Calculated properties

## CuNi2Ir (Pmmm, no. 47)
MACE-MPA-0 (machine-learned potential) results
incompressibility: 207 GPa

## Al2PSb (C2, no. 5)
PBE results
incompressibility: 63 GPa